Calculated properties

Formula & Symmetry & Theory & Result \\
\hline
tetragonal Ni₃CoLa₂As₄ & P-4m2, No. 115 & r²SCAN & Fermi-level DOS projected onto La 5d orbitals (per eV per La atom) 0.22; Fermi-level DOS projected onto La 4f orbitals (per eV per La atom) 0.059; Fermi-level DOS projected onto Co 3d orbitals (per eV per Co atom) 0.27; Fermi-level DOS projected onto Ni 3d orbitals (per eV per Ni atom) 0.28; Fermi-level DOS projected onto As 4s orbitals (per eV per As atom) 0.015; Fermi-level DOS projected onto As 4p orbitals (per eV per As atom) 0.17 \\
orthorhombic InAg₅La₆ & Cmmm, No. 65 & r²SCAN & Fermi-level DOS projected onto La 5d orbitals (per eV per La atom) 1.15; Fermi-level DOS projected onto La 4f orbitals (per eV per La atom) 0.10; Fermi-level DOS projected onto Ag 4d orbitals (per eV per Ag atom) 0.069; Fermi-level DOS projected onto In 5s orbitals (per eV per In atom) 0.034; Fermi-level DOS projected onto In 5p orbitals (per eV per In atom) 0.35 \\
hexagonal GaTaCo₂ & P6₃/mmc, No. 194 & r²SCAN & Fermi-level DOS projected onto Co 3d orbitals (per eV per Co atom) 0.30; Fermi-level DOS projected onto Ta 5d orbitals (per eV per Ta atom) 0.31; Fermi-level DOS projected onto Ga 4s orbitals (per eV per Ga atom) 0.008; Fermi-level DOS projected onto Ga 4p orbitals (per eV per Ga atom) 0.13 \\
tetragonal Ru₅V₄Mg & P4/mmm, No. 123 & r²SCAN & Fermi-level DOS projected onto V 3d orbitals (per eV per V atom) 1.22; Fermi-level DOS projected onto Ru 4d orbitals (per eV per Ru atom) 0.42 \\
monoclinic In₂ScYTe₄ & P2/m, No. 10 & r2SCAN+rVV10 & Fermi-level DOS projected onto Y 4d orbitals (per eV per Y atom) 0.13; Fermi-level DOS projected onto Sc 3d orbitals (per eV per Sc atom) 0.29; Fermi-level DOS projected onto In 5s orbitals (per eV per In atom) 0.010; Fermi-level DOS projected onto In 5p orbitals (per eV per In atom) 0.005; Fermi-level DOS projected onto Te 5s orbitals (per eV per Te atom) 0.001; Fermi-level DOS projected onto Te 5p orbitals (per eV per Te atom) 0.015 \\
monoclinic Cr₄CuO₁₂ & C2, No. 5 & r2SCAN+U & Fermi-level DOS projected onto Cu 3d orbitals (per eV per Cu atom) 0.027; Fermi-level DOS projected onto Cr 3d orbitals (per eV per Cr atom) 0.071; Fermi-level DOS projected onto O 2p orbitals (per eV per O atom) 0.025 \\
orthorhombic Rh₃MgB & Imm2, No. 44 & r²SCAN & Fermi-level DOS projected onto Rh 4d orbitals (per eV per Rh atom) 1.05; Fermi-level DOS projected onto B 2p orbitals (per eV per B atom) 0.23 \\
rhombohedral Bi₈AuIr₃ & R-3, No. 148 & r2SCAN+rVV10 & Fermi-level DOS projected onto Ir 5d orbitals (per eV per Ir atom) 0.46; Fermi-level DOS projected onto Au 5d orbitals (per eV per Au atom) 0.052; Fermi-level DOS projected onto Bi 6s orbitals (per eV per Bi atom) 0.030; Fermi-level DOS projected onto Bi 6p orbitals (per eV per Bi atom) 0.65 \\
hexagonal Au₂Cu₆Rh & P6/mmm, No. 191 & r²SCAN & Fermi-level DOS projected onto Rh 4d orbitals (per eV per Rh atom) 0.94; Fermi-level DOS projected onto Cu 3d orbitals (per eV per Cu atom) 0.15; Fermi-level DOS projected onto Au 5d orbitals (per eV per Au atom) 0.062 \\
tetragonal AgRhSrAs & P4/nmm, No. 129 & r²SCAN & Fermi-level DOS projected onto Sr 4d orbitals (per eV per Sr atom) 0.34; Fermi-level DOS projected onto Rh 4d orbitals (per eV per Rh atom) 0.35; Fermi-level DOS projected onto Ag 4d orbitals (per eV per Ag atom) 0.025; Fermi-level DOS projected onto As 4s orbitals (per eV per As atom) 0.014; Fermi-level DOS projected onto As 4p orbitals (per eV per As atom) 0.26 \\
rhombohedral AlAu₆Sr & R-3m, No. 166 & r²SCAN & Fermi-level DOS projected onto Sr 4d orbitals (per eV per Sr atom) 0.16; Fermi-level DOS projected onto Au 5d orbitals (per eV per Au atom) 0.043; Fermi-level DOS projected onto Al 3p orbitals (per eV per Al atom) 0.26 \\
hexagonal Zr₅CP₃ & P6₃/mcm, No. 193 & r²SCAN & Fermi-level DOS projected onto Zr 4d orbitals (per eV per Zr atom) 0.76; Fermi-level DOS projected onto C 2p orbitals (per eV per C atom) 0.18; Fermi-level DOS projected onto P 3p orbitals (per eV per P atom) 0.13 \\
tetragonal Fe₂U₃C₅ & I4/mmm, No. 139 & r²SCAN & Fermi-level DOS projected onto U 6d orbitals (per eV per U atom) 0.24; Fermi-level DOS projected onto U 5f orbitals (per eV per U atom) 2.13; Fermi-level DOS projected onto Fe 3d orbitals (per eV per Fe atom) 0.60; Fermi-level DOS projected onto C 2p orbitals (per eV per C atom) 0.11 \\
monoclinic Bi₃Te₄ & C2/m, No. 12 & r2SCAN+rVV10 & Fermi-level DOS projected onto Bi 6s orbitals (per eV per Bi atom) 0.007; Fermi-level DOS projected onto Bi 6p orbitals (per eV per Bi atom) 0.61; Fermi-level DOS projected onto Te 5s orbitals (per eV per Te atom) 0.045; Fermi-level DOS projected onto Te 5p orbitals (per eV per Te atom) 0.13 \\
tetragonal Co₅FeTi₄ & P4/mmm, No. 123 & r²SCAN & Fermi-level DOS projected onto Ti 3d orbitals (per eV per Ti atom) 0.72; Fermi-level DOS projected onto Fe 3d orbitals (per eV per Fe atom) 0.19; Fermi-level DOS projected onto Co 3d orbitals (per eV per Co atom) 0.16 \\
orthorhombic Ni₁₃Yb₄C₄ & Cmmm, No. 65 & r²SCAN & Fermi-level DOS projected onto Yb 5d orbitals (per eV per Yb atom) 0.26; Fermi-level DOS projected onto Yb 4f orbitals (per eV per Yb atom) 3.88; Fermi-level DOS projected onto Ni 3d orbitals (per eV per Ni atom) 0.58; Fermi-level DOS projected onto C 2p orbitals (per eV per C atom) 0.21 \\
trigonal InPdRhBa₆ & P312, No. 149 & r²SCAN & Fermi-level DOS projected onto Ba 5d orbitals (per eV per Ba atom) 0.43; Fermi-level DOS projected onto Rh 4d orbitals (per eV per Rh atom) 0.054; Fermi-level DOS projected onto Pd 4d orbitals (per eV per Pd atom) 0.022; Fermi-level DOS projected onto In 5s orbitals (per eV per In atom) 0.039; Fermi-level DOS projected onto In 5p orbitals (per eV per In atom) 0.60 \\
monoclinic Ir₂RhTe₆ & C2/m, No. 12 & r²SCAN & Fermi-level DOS projected onto Rh 4d orbitals (per eV per Rh atom) 0.39; Fermi-level DOS projected onto Ir 5d orbitals (per eV per Ir atom) 0.17; Fermi-level DOS projected onto Te 5s orbitals (per eV per Te atom) 0.025; Fermi-level DOS projected onto Te 5p orbitals (per eV per Te atom) 0.16 \\
hexagonal Ga₃Mn₂Ti₃ & P-62m, No. 189 & r²SCAN & Fermi-level DOS projected onto Ti 3d orbitals (per eV per Ti atom) 0.57; Fermi-level DOS projected onto Mn 3d orbitals (per eV per Mn atom) 0.26; Fermi-level DOS projected onto Ga 4s orbitals (per eV per Ga atom) 0.019; Fermi-level DOS projected onto Ga 4p orbitals (per eV per Ga atom) 0.21 \\
monoclinic RhNi₃Co₂ & C2/m, No. 12 & r²SCAN & Fermi-level DOS projected onto Co 3d orbitals (per eV per Co atom) 0.73; Fermi-level DOS projected onto Ni 3d orbitals (per eV per Ni atom) 1.02; Fermi-level DOS projected onto Rh 4d orbitals (per eV per Rh atom) 0.55 \\
orthorhombic In₆LaBa₅ & Immm, No. 71 & r²SCAN & Fermi-level DOS projected onto Ba 5d orbitals (per eV per Ba atom) 0.45; Fermi-level DOS projected onto La 5d orbitals (per eV per La atom) 0.80; Fermi-level DOS projected onto La 4f orbitals (per eV per La atom) 0.081; Fermi-level DOS projected onto In 5s orbitals (per eV per In atom) 0.042; Fermi-level DOS projected onto In 5p orbitals (per eV per In atom) 0.61 \\
monoclinic IrRh & C2/m, No. 12 & r²SCAN & Fermi-level DOS projected onto Rh 4d orbitals (per eV per Rh atom) 1.36; Fermi-level DOS projected onto Ir 5d orbitals (per eV per Ir atom) 1.07 \\
B2 TiCo & Pm-3m & r²SCAN & Fermi-level DOS projected onto Ti 3d orbitals (per eV per Ti atom) 0.77; Fermi-level DOS projected onto Co 3d orbitals (per eV per Co atom) 0.19 \\
LiPdCd & P3m1 & r²SCAN & Fermi-level DOS projected onto Pd 4d orbitals (per eV per Pd atom) 0.13; Fermi-level DOS projected onto Cd 4d orbitals (per eV per Cd atom) 0.006 \\
cubic SnCuPdY & F-43m, No. 216 & r²SCAN & Fermi-level DOS projected onto Y 4d orbitals (per eV per Y atom) 0.57; Fermi-level DOS projected onto Pd 4d orbitals (per eV per Pd atom) 0.17; Fermi-level DOS projected onto Cu 3d orbitals (per eV per Cu atom) 0.088; Fermi-level DOS projected onto Sn 5s orbitals (per eV per Sn atom) 0.021; Fermi-level DOS projected onto Sn 5p orbitals (per eV per Sn atom) 0.27 \\
tetragonal Al₄ZnY₅ & P4/mmm, No. 123 & r²SCAN & Fermi-level DOS projected onto Y 4d orbitals (per eV per Y atom) 0.56; Fermi-level DOS projected onto Zn 3d orbitals (per eV per Zn atom) 0.015; Fermi-level DOS projected onto Al 3p orbitals (per eV per Al atom) 0.16 \\
monoclinic KW₆O₂₂P₂ & Pm, No. 6 & r2SCAN+U & Fermi-level DOS projected onto W 5d orbitals (per eV per W atom) 0.18; Fermi-level DOS projected onto P 3p orbitals (per eV per P atom) 0.003; Fermi-level DOS projected onto O 2p orbitals (per eV per O atom) 0.010 \\
tetragonal Ru₂YGe₂B & P4/mmm, No. 123 & r²SCAN & Fermi-level DOS projected onto Y 4d orbitals (per eV per Y atom) 0.61; Fermi-level DOS projected onto Ru 4d orbitals (per eV per Ru atom) 0.47; Fermi-level DOS projected onto Ge 4s orbitals (per eV per Ge atom) 0.042; Fermi-level DOS projected onto Ge 4p orbitals (per eV per Ge atom) 0.21; Fermi-level DOS projected onto B 2p orbitals (per eV per B atom) 0.28 \\
tetragonal AgTaHf₂ & P4/mmm, No. 123 & r²SCAN & Fermi-level DOS projected onto Hf 5d orbitals (per eV per Hf atom) 0.69; Fermi-level DOS projected onto Ta 5d orbitals (per eV per Ta atom) 0.50; Fermi-level DOS projected onto Ag 4d orbitals (per eV per Ag atom) 0.049 \\
orthorhombic ordered CaGa₁.₅Al₂.₅ & Ibam, No. 72 & r²SCAN & Fermi-level DOS projected onto Ca 3d orbitals (per eV per Ca atom) 0.16; Fermi-level DOS projected onto Ga 4s orbitals (per eV per Ga atom) 0.060; Fermi-level DOS projected onto Ga 4p orbitals (per eV per Ga atom) 0.16; Fermi-level DOS projected onto Al 3p orbitals (per eV per Al atom) 0.15 \\
Sc6Si2TeSe3 & C2/m & r²SCAN & Fermi-level DOS projected onto Sc 3d orbitals (per eV per Sc atom) 0.57; Fermi-level DOS projected onto Si 3p orbitals (per eV per Si atom) 0.072; Fermi-level DOS projected onto Te 5s orbitals (per eV per Te atom) 0.003; Fermi-level DOS projected onto Te 5p orbitals (per eV per Te atom) 0.072; Fermi-level DOS projected onto Se 4p orbitals (per eV per Se atom) 0.046 \\
monoclinic Sr₈P₅ & C2/m, No. 12 & r2SCAN+rVV10 & Fermi-level DOS projected onto Sr 4d orbitals (per eV per Sr atom) 0.11; Fermi-level DOS projected onto P 3p orbitals (per eV per P atom) 0.071 \\